Computed values

a parallel bilayer of BN sliding from Ab Bc to Ab Ca stacking, at +1% biaxial strain, sites lettered from the bottom, anions in capitals; optB86b-vdW (remark: not checked against measurements; this method probably binds layers somewhat too strongly); binding energy between the layers: 23.88 meV/Å²; potential energy barrier for sliding one layer over the other: 4.62 meV per unit cell; areal sliding energy barrier: 0.829 meV/Å²